Task: estimate the optB88-vdW result for Os$_3$NiSb$_3$As$_5$ (#6) (-2% biaxial strain in the (001) plane) (remark: doubtful).
Answer: D(E) averaged from about 0.4 eV below to about 0.4 eV above E$_F$ 0.266 states/eV per atom

Q: What does PBEsol give for Si2GeO6 (C222)?
A: The longest Ge–X distance (X = first-shell neighbor) is 1.731 Å.

Task: estimate the PET-OMat-S (machine-learned potential) result for Hf$_3$ZrC$_4$ (#166) (-1.5% uniaxial strain along [0001]).
Answer: volume 12.6 Å^3/atom

Task: estimate the revTPSS result for WHf$_3$O$_8$ (#10).
Answer: D(E) averaged from about 0.4 eV below to about 0.4 eV above E$_F$ 0.419 states/eV per atom

Q: What does MACE-MPA-0 (machine-learned potential) give for W$_2$MoO$_9$ (#65) (remark: without LO-TO splitting)?
A: The highest Γ-point phonon frequency is 926 cm⁻¹.

Task: estimate the PBEsol result for AuAg$_3$In$_2$ (#187) (at 4 GPa).
Answer: cell parameter a 4.677 Å, lattice parameter c 5.659 Å, density 11.62 g/cm³, mean nearest-neighbour distance 2.734 Å, shortest center-to-vertex distance in the In coordination polyhedron 2.700 Å and longest In–X distance (X = first-shell neighbor) 3.055 Å

Q: What does LDA give for rhombohedral CsGeBr3 (R3m)?
A: The volume is 31.6 Å^3/atom.

Q: What does SevenNet-0 (machine-learned potential) give for YSc$_2$InN$_4$ (#139) (-2.4% uniaxial strain along [110], other dimensions held)?
A: The energy difference ΔE with respect to the unstrained lattice is 7.603 meV per atom and the uniaxial stress σ (positive in tension) is -8.015 GPa.